Computed values

When interstitial hydrogen in amorphous indium zinc oxide (In:Zn = 1:3) (site-averaged, E_F at the CBM, relative to ½H2) is calculated with HSE06 (remark: a learned potential made the glass; not checked against measurements; some of its traps are shallow in r2SCAN, and may ionise in a larger cell), the formation energy (charge -1) is 1.14 eV and the formation energy (charge -1, counting only the hydride at -1) is 1.36 eV.

When CCHCHC adsorbed on Ir(111) with an O precoverage of 5.8 nm⁻² (simulation cell of 1.03 nm² in the surface plane) is calculated with RPBE//rev-vdW-DF2 (remark: the same calculation in rev-vdW-DF2 missed its lab check on clean surfaces), the formation energy (against CH4(g) and H2(g)) is 6.31 eV and the change in adsorption energy from the clean surface (positive if weaker) is 1.12 eV.

When SiSiSi adsorbed on Mo(321) is calculated with RPBE//rev-vdW-DF2 (remark: the same calculation in rev-vdW-DF2 missed its lab check; an adsorbate's atoms are at most weakly bonded to each other), the formation energy (against SiH4(g) and H2(g)) is -4.31 eV.

When Rh(cod)Cp adsorbed on Rh(111) precovered with 5.1 O per nm² (1.57 nm² cell, cod: 1,5-cyclooctadiene) is calculated with r2SCAN+rVV10//rev-vdW-DF2 (remark: the same calculation in rev-vdW-DF2 missed its lab check on clean surfaces; the slab's lower magnetic state isn't used), the formation energy (against Rh(cod)Cp(g)) is -1.88 eV and the change in adsorption energy from the clean surface (positive if weaker) is 0.05 eV.

When CH3CH2CHC adsorbed on Al/Sc-terminated Al3Sc(111) is calculated with optB88-vdW//rev-vdW-DF2 (remark: the same calculation in rev-vdW-DF2 missed its lab check), the formation energy (against CH4(g) and H2(g)) is 3.12 eV.

We ran DD-PBE0 on F occupying the oxygen site in underdense a-InGaZnO4 (ρ = 4.75 g cm⁻³) (O site originally coordinated by Ga (1.82 Å) and two In (2.06, 2.11 Å), E_F at the CBM, referenced to ½F2 and ½O2) (remark: a learned potential made the glass; not checked against measurements; one site in one model; the ion has left its site, so it's more like an interstitial near a neutral vacancy) and found that its formation energy (charge -1) is 0.06 eV.

We ran rev-vdW-DF2 on Ti(CH3)Cl2 adsorbed on the silicon-terminated (021) face of the C49 polymorph of TiSi2 (a axis shortest, b axis longest) (remark: this method missed its lab check; the surface itself rearranges) and found that its formation energy (against Ti(s), CH4(g), HCl(g) and H2(g)) is -3.35 eV.

When surface-bound B2 on silicon-terminated TaSi2(10-12) is calculated with RPBE//rev-vdW-DF2 (remark: the same calculation in rev-vdW-DF2 missed its lab check), the formation energy (against BH3(g) and H2(g)) is -1.17 eV.

When CH3CH2CH2/RuSi(110) (CsCl-type, Ru/Si-terminated) is calculated with RPBE//rev-vdW-DF2 (remark: the same calculation in rev-vdW-DF2 missed its lab check), the formation energy (against CH4(g) and H2(g)) is 2.83 eV.

When interstitial oxygen in amorphous indium gallium zinc oxide (In:Ga:Zn = 2:1:3) (site-averaged, E_F at the CBM, relative to ½O2) is calculated with HSE06 (remark: a learned potential made the glass; not checked against measurements, and a related check on crystals missed), the formation energy (charge 0) is 0.78 eV and the formation energy (charge -2) is -0.67 eV.

We ran rev-vdW-DF2 on CH2CNHC_ads on ruthenium (0001) (remark: this method missed its lab check) and found that its formation energy (against CH4(g), NH3(g) and H2(g)) is 3.07 eV.

We ran optB88-vdW//rev-vdW-DF2 on surface-bound CH3C(C)O on aluminum-terminated RuAl(100) (remark: the same calculation in rev-vdW-DF2 missed its lab check) and found that its formation energy (against CH4(g), H2O(g) and H2(g)) is 2.21 eV.

When an interstitial N2 molecule in amorphous In-Ga-Zn oxide (In:Ga:Zn = 2:2:1) (at a site beside a void where it rests at charge 0 as an N2 molecule, with N bonded to In at 2.61 Å, and N bonded to no metal, Fermi level at the conduction band minimum, against N2 gas) is calculated with HISS (remark: a learned potential made the glass; not checked against measurements; without dispersion; one site in one model), the formation energy (charge 0) is 1.70 eV.

We ran optB88-vdW//rev-vdW-DF2 on adsorbed SiHI2 on the Si-terminated (111) surface of CoSi2 at a preadsorbed Si coverage of 16.1 atoms nm⁻² (simulation cell of 1.12 nm² in the surface plane) (remark: the same calculation in rev-vdW-DF2 missed its lab check on clean surfaces) and found that its formation energy (against HI(g), SiH4(g) and H2(g)) is -2.43 eV.

We ran r2SCAN+rVV10//rev-vdW-DF2 on Ir(CH3)(CO)3 adsorbed on Al/Ir-terminated IrAl(110) (remark: the same calculation in rev-vdW-DF2 missed its lab check; some starts fell apart, so it may be short-lived) and found that its formation energy (against Ir(s), CH4(g), H2O(g) and H2(g)) is 4.77 eV.

We ran r2SCAN+rVV10//rev-vdW-DF2 on AlCl2 on Al/Rh-terminated RhAl(110) (remark: the same calculation in rev-vdW-DF2 missed its lab check) and found that its formation energy (against Al(s), HCl(g) and H2(g)) is -4.02 eV.